Simulation summary

A surface Ru atom (bonded to 6 Al and 4 Ru, and to N of the adsorbate; 0.3 Å above the adsorbate-free surface's top heavy atom; one of 2 alike) beside intact adsorbed Ta(NMe2)5 on clean RuAl(110) slab (surface concentration Γ = 1.00 nm⁻²) was studied in r2SCAN+rVV10 (remark: at best metastable, as a reacted form is lower), where its shortest bond length Ru-Al equals 2.53 Å, its longest bond length Ru-Al equals 2.84 Å, its shortest bond length Ru-Ru equals 2.86 Å, its longest bond length Ru-Ru equals 3.23 Å and its bond length Ru-N (to the adsorbate) equals 2.19 Å.